{"formula": "melt-quenched amorphous Mo₀.₅₈Ti₀.₁₆Al₀.₁₄Nb₀.₁₂", "xc": "r²SCAN", "remark": "a learned potential made the glass; some cells are partly ordered; this method failed its lab check", "total thermal conductivity (600 K) [W/(m K)]": 12.0}